Computed values

DFT-r2SCAN run on NaLiCr2S4 in Imma finished: calculated Eg^dir = 1.66 eV